DFT results

According to LAK on r2SCAN geometries, a Ga atom (neighbours O at 1.79, 1.83, 1.83 and 1.89 Å; nearest metal Ga at 3.08 Å; 3.79 Å from the defect) at interstitial H (charge +1; as a hydroxyl; nearest metals Ga at 2.4 Å, Zn at 2.5 Å, In at 2.7 Å, Ga at 2.8 Å and In at 3.1 Å) in InGaZnO₄ in the amorphous state (remark: such values missed their lab check; a learned potential made the glass; the sign means little, as η is near 1) has a ⁷¹Ga NMR quadrupolar coupling parameter C_Q of -20.7 MHz and a ηQ of 0.93.